We ran rev-vdW-DF2 on adsorbed CH3O on the Al/Rh-terminated (110) surface of RhAl (periodic surface cell of 1.01 square nanometres) (remark: the surface itself rearranges; may be far too high, as forms that rebuild the surface were set aside) and found that its work function at an adsorbate density of 11.9 nm⁻² is 3.53 eV and its mean net charge per adsorbate from Bader analysis, coverage 11.9 per nm² is -0.83 e.
We ran rev-vdW-DF2 on an adlayer of atomic Ir on Ir(111) (1.03 nm² cell) (remark: lies above a mixture of thinner and denser layers in rev-vdW-DF2) and found that its work function at an adsorbate density of 9.7 nm⁻² is 5.45 eV, its mean net charge per adsorbate from Bader analysis, coverage 9.7 per nm² is -0.06 e, its work function at an adsorbate density of 11.6 nm⁻² is 5.54 eV, its mean net charge per adsorbate from Bader analysis, coverage 11.6 per nm² is -0.06 e, its work function at an adsorbate density of 13.6 nm⁻² is 5.61 eV and its mean net charge per adsorbate from Bader analysis, coverage 13.6 per nm² is -0.06 e.
We ran r2SCAN+rVV10 on a full inhibitor layer of benzenethiol (bound by PhSH → C6H5S* + ½ H2) on clean TiN(100) (1.78 nm² supercell, coverage of 2.8 molecules/nm²) and found that its work function is 3.99 eV.
We ran PBEsol on rescaled r2SCAN geometries on a freestanding (111) thin film (t = 0.4 nm) of zirconium nitride (ZrN) (Fm-3m) (3 atomic planes thick, zirconium outermost on each side) (remark: this method missed its lab check on elements' work functions) and found that its work function is 4.45 eV.
When S/Ni(111) with 4.8 S atoms nm⁻² adsorbed on the originally clean surface (in-plane supercell area: 0.62 nm2) is calculated with RPBE//r2SCAN+rVV10 (remark: its electronic state is in doubt; r2SCAN+rVV10 missed its lab check on level shifts), the work function is 5.20 eV and the Δφ vs. the unmodified surface is 0.29 eV.
We ran RPBE on rescaled r2SCAN geometries on an isolated [100] wire in vacuum, 1.85 nm in diameter, of Ir-Al compound IrAl (Pm-3m) (60 atoms/cell, cell formula Al30Ir30) (remark: this method missed its lab check on elements' work functions) and found that its work function is 4.29 eV.
When a freestanding (001) thin film (t = 1.7 nm) of titanium silicide (TiSi2) (Fddd) (a < b < c setting, 8 atomic planes, ordered F adatoms on the top face, coverage 5.1 nm⁻²) is calculated with PBEsol on rescaled r2SCAN geometries (remark: this method missed its lab check on elements' work functions), the (Φ_top + Φ_bottom)/2 is 4.68 eV.
We ran RPBE on rescaled PBEsol geometries on an isolated [100] wire in vacuum, 0.55 nm in diameter, of Co-Al compound CoAl (Pm-3m) (6 atoms/cell, cell formula Al3Co3) (remark: this method missed its lab check on elements' work functions) and found that its work function is 4.04 eV.
We ran RPBE on rescaled r2SCAN geometries on a freestanding (001) thin film (t = 0.84 nm) of nickel silicide (NiSi) (Pnma) (12 atomic planes, both surfaces ending in Si 0.59 Å above the adjacent Ni plane as cut, ordered F overlayer adsorbed on the upper surface at a coverage of 5.9 atoms nm⁻²) (remark: this method missed its lab check on elements' work functions) and found that its (Φ_top + Φ_bottom)/2 is 5.04 eV.
When Mo adatom on freestanding perfect graphene, biaxially stretched by 4% (adatom at its adsorption site, supercell with 72 sheet atoms) is calculated with r2SCAN+rVV10, the work function on the side with the atom is 4.23 eV.
We ran rev-vdW-DF2 on the CH3O-covered Si-terminated (10-11) surface of hexagonal MoSi2 (periodic surface cell of 1.07 square nanometres) (remark: the surface itself rearranges) and found that its work function at an adsorbate density of 5.6 nm⁻² is 3.47 eV, its mean net charge per adsorbate from Bader analysis, coverage 5.6 per nm² is -0.83 e, its work function at an adsorbate density of 6.6 nm⁻² is 3.06 eV, its mean net charge per adsorbate from Bader analysis, coverage 6.6 per nm² is -0.84 e, its work function at an adsorbate density of 8.4 nm⁻² is 3.01 eV and its mean net charge per adsorbate from Bader analysis, coverage 8.4 per nm² is -0.83 e.
When Cl/Cu(111) with 13.7 Cl atoms nm⁻² adsorbed on the originally clean surface (in-plane supercell area: 0.66 nm2) is calculated with rev-vdW-DF2//r2SCAN+rVV10 (remark: a rebuilt layer, which a real surface needn't reach; r2SCAN+rVV10 missed its lab check on level shifts), the work function is 6.18 eV and the Δφ vs. the unmodified surface is 1.12 eV.
We ran rev-vdW-DF2 on atomic F overlayer on the Al-Ni co-terminated (110) face of NiAl (periodic surface cell of 0.94 square nanometres) and found that its work function at an adsorbate density of 1.1 nm⁻² is 5.39 eV and its mean net charge per adsorbate from Bader analysis, coverage 1.1 per nm² is -0.88 e.
When a freestanding (10-10) thin film (t = 0.84 nm) of molybdenum phosphide (MoP) (P-6m2) (asymmetric slab of 6 atomic layers, P-terminated top surface) is calculated with PBEsol on rescaled r2SCAN geometries (remark: this method missed its lab check on elements' work functions), the (Φ_top + Φ_bottom)/2 is 4.80 eV.
When an overlayer of PF3 on Si-terminated MnP-type RhSi(011) (axes b < a < c) (periodic surface cell of 1.58 square nanometres) is calculated with rev-vdW-DF2, the work function at an adsorbate density of 2.5 nm⁻² is 5.30 eV, the mean net charge per adsorbate from Bader analysis, coverage 2.5 per nm² is -0.02 e, the work function at an adsorbate density of 3.2 nm⁻² is 5.32 eV, the mean net charge per adsorbate from Bader analysis, coverage 3.2 per nm² is -0.01 e, the work function at an adsorbate density of 3.8 nm⁻² is 5.35 eV and the mean net charge per adsorbate from Bader analysis, coverage 3.8 per nm² is 0.00 e.
We ran PBEsol on rescaled r2SCAN geometries on a freestanding (111) thin film (t = 1.1 nm) of Rh (Fm-3m) (thickness: 5 atomic layers, adsorbate: O (ordered, top side only), coverage: 8 atoms/nm²) (remark: this method missed its lab check on elements' work functions) and found that its (Φ_top + Φ_bottom)/2 is 5.66 eV.
We ran r2SCAN+rVV10 on pseudomorphic V on Mo(100) (2 monolayers) (remark: the slab's magnetism may be an artefact) and found that its work function Φ is 3.62 eV, its shortest bond from the contact layer to a substrate Mo atom is 2.68 Å, its net Bader charge per atom of the first layer is 0.31 e, its unsigned Hirshfeld spin moment per atom in the outermost layer is 2.06 Bohr magnetons and its top-layer ε_d relative to E_F is 1.09 eV.
When a freestanding (100) thin film (t = 1.42 nm) of Mo (Im-3m) (9 ML thick) is calculated with RPBE on rescaled r2SCAN geometries (remark: this method missed its lab check on elements' work functions), the work function is 3.69 eV.
When cyclohexa-1,3-diene on the Ru(0001) surface (1.59 nm² cell, chd: 1,3-cyclohexadiene) is calculated with rev-vdW-DF2 (remark: lies above a mixture of thinner and denser layers in rev-vdW-DF2), the work function at an adsorbate density of 3.1 nm⁻² is 3.46 eV and the mean net charge per adsorbate from Bader analysis, coverage 3.1 per nm² is -0.41 e.
We ran r2SCAN+rVV10 on F/Al(100) with 12.6 F atoms nm⁻² adsorbed on the originally clean surface (in-plane supercell area: 1.27 nm2) (remark: a rebuilt layer, which a real surface needn't reach; this method missed its lab check on level shifts) and found that its work function is 4.11 eV and its Δφ vs. the unmodified surface is -0.31 eV.
We ran r2SCAN+rVV10 on a coherent epitaxial Ir film on Ta(100) (1 monolayer) and found that its work function Φ is 4.49 eV, its shortest bond from the contact layer to a substrate Ta atom is 2.62 Å, its net Bader charge per atom of the first layer is -1.19 e, its unsigned Hirshfeld spin moment per atom in the outermost layer is 0.00 Bohr magnetons and its top-layer ε_d relative to E_F is -2.05 eV.
We ran rev-vdW-DF2 on an adlayer of NH2 on W(110) (1.14 nm² cell) and found that its work function at an adsorbate density of 10.5 nm⁻² is 2.48 eV, its mean net charge per adsorbate from Bader analysis, coverage 10.5 per nm² is -0.56 e, its work function at an adsorbate density of 12.3 nm⁻² is 2.26 eV, its mean net charge per adsorbate from Bader analysis, coverage 12.3 per nm² is -0.56 e, its work function at an adsorbate density of 14.1 nm⁻² is 2.11 eV and its mean net charge per adsorbate from Bader analysis, coverage 14.1 per nm² is -0.57 e.
We ran PBEsol on rescaled r2SCAN geometries on an isolated [0001] wire in vacuum, 0.62 nm in diameter, of tantalum nitride (TaN) (P-6m2) (8 atoms/cell, cell formula Ta4N4) (remark: this method missed its lab check on elements' work functions; partly reconstructed from the ideal cut) and found that its work function is 3.77 eV.
We ran rev-vdW-DF2 on an adlayer of tmeda on Co/Si-terminated CoSi2(110) (1.62 nm² cell, tmeda: tetramethylethylenediamine) and found that its work function at an adsorbate density of 0.6 nm⁻² is 3.91 eV, its mean net charge per adsorbate from Bader analysis, coverage 0.6 per nm² is 0.13 e, its work function at an adsorbate density of 1.2 nm⁻² is 3.22 eV, its mean net charge per adsorbate from Bader analysis, coverage 1.2 per nm² is 0.05 e, its work function at an adsorbate density of 1.9 nm⁻² is 3.40 eV and its mean net charge per adsorbate from Bader analysis, coverage 1.9 per nm² is 0.02 e.